* cubic Y2O3, silicon atom occupying an yttrium lattice site, charge +2, spin 1/2, on the Y site with 6 O at a mean 2.28 Å, about C1 symmetry, nucleus: O with 3 Y at 2.23 to 2.34 Å, with the most spin: HSE06 ¹⁷O A_iso -43.4 MHz, ¹⁷O anisotropic HFCC A_aniso (A∥ = A_iso + 2A_aniso) -123 MHz, ¹⁷O quadrupolar coupling constant CQ -14.5 MHz, η_EFG 0.07, atomic spin population (Voronoi partitioning) 0.828 electrons, Ns↑ − Ns↓ in the atom's PAW sphere 0.011 electrons
* cubic BP, iridium atom occupying a boron lattice site: HSE06 zero-phonon line (ZPL) for electron capture at q = +1 1.15 eV
* CoSi (space group P2_13), isolated 0.62 nm thick (110) slab, 12 layers, Si on both surfaces, cut plane 0.58 Å above the next Co/Si layer, 3.7 F per nm² as an ordered adlayer on the top surface: PBEsol on rescaled r²SCAN geometries (remark: functionals differ widely on its moments) density of states at the Fermi energy per conductor atom 0.626 states/(eV atom)
* breakup of surface-bound (CH3)2NNH2 into adsorbed N(CH3)2 and NH2 fragments on the (0001) face of ruthenium already carrying 2.9 CH2CHCH2 per square nanometer, 1.02 nm² of surface per periodic cell: harmonic transition-state theory on optB88-vdW//rev-vdW-DF2 (remark: the same calculation in rev-vdW-DF2 missed its lab check on clean surfaces' barriers; may be too fast, as any rise to the separated fragments isn't counted) log10 of the forward rate constant in s⁻¹ at 200 °C 9.3, log10 of the forward rate constant in s⁻¹ at 300 °C 10.0, log10 of the forward rate constant in s⁻¹ at 400 °C 10.4